Simulation summary

Task: estimate the RPBE//r2SCAN+rVV10 result for the reaction Ti* + 4 F* + H(Me2amd)(g) → Ti vacancy + TiF3(Me2amd)(g) + HF(g) (Me2amd = N,N'-dimethylacetamidinate) at a top Ti atom (originally bonded to 4 O and 2 F) on fluorinated anatase TiO2(101) at 10.3 F/nm² (in-plane supercell area: 1.16 nm2) (remark: r2SCAN+rVV10 missed its lab check on which materials etch).
Answer: overall reaction energy per atom removed 1.85 eV